trigonal CsLuCd$_2$Te$_4$ (P3m1, #156); HSE06; theoretical minimum direct band gap: 2.06 eV